First-principles data

Task: estimate the HSE06 result for an O monovacancy neighboring a Cl atom occupying an O lattice site in zircon-type ZrSiO4 (in the lowest form on its migration path) (remark: not checked against measurements).
Answer: relaxation volume at charge +3, Fermi level at the top of the valence band 10.5 Å^3 and relaxation volume (charge state +3, electron reservoir at the CBM) 23.7 Å^3

Q: What does r2SCAN give for Cd on In's site in bixbyite In2O3 (Ia-3) (in its lowest form at each charge) (remark: not checked against measurements)?
A: The relaxation volume at charge -1, Fermi level at the top of the valence band is 3.8 Å^3, the relaxation volume (charge state -1, electron reservoir at the CBM) is -1.6 Å^3, the lowest (most negative or least positive) strain derivative of the formation energy among defect orientations, (001) biaxial tension, charge state -1, Fermi level at the valence band maximum is -44 meV/%, the maximum dE_f/dε over defect orientations for biaxial tensile strain in the (001) plane, q = -1, EF at the VBM is -34 meV/%, the rate of change of the formation energy with uniaxial-stress tensile strain along [110], q = -1, Fermi energy at the valence band edge, lowest value over orientations is -20 meV/% and the maximum strain derivative of the defect formation energy over orientations, uniaxial tension along [110], charge state -1, Fermi level at the VBM is -3 meV/%.

Task: estimate the r2SCAN result for a P atom occupying a Ga lattice site in cubic GaAs (in its lowest form at each charge).
Answer: relaxation volume at charge +2, Fermi level at the top of the valence band 1.7 Å^3, relaxation volume (charge state +2, electron reservoir at the CBM) 37.1 Å^3, formation energy shift per percent of tensile biaxial (001) strain, q = +2, at EF = EV -9 meV/% and dE^f/dε under [110] uniaxial tension, charge state +2, EF = EV -4 meV/%

Q: What does RPBE give for Ge on Si's site in alpha-MoSi2 (I4/mmm) (remark: not checked against measurements)?
A: The defect relaxation volume is 2.7 Å^3, the strain derivative of the formation energy under tensile biaxial strain in the (001) plane is -49 meV/% and the formation energy change per unit tensile strain under [100] uniaxial stress is -18 meV/%.